According to PBEsol ΔSCF on r²SCAN+rVV10 geometries, a W atom (bonded to 6 F, and to N of the surface) of intact adsorbed WF6 on (10-10) surface of AlN with one NH2 group bound to each outermost aluminum atom and one hydrogen atom to each outermost nitrogen atom (1.08 nm⁻² coverage) (remark: not checked against measurements; at best metastable, as a reacted form is lower; a bond of the surface opens; less sure, as electrons probably drifted into a level that the hole pulls down; less sure for a transition metal in a compound) has a ΔBE(W 4f7/2) vs. gas-phase WF6 (reference W bonded to 6 F) of -5.23 eV.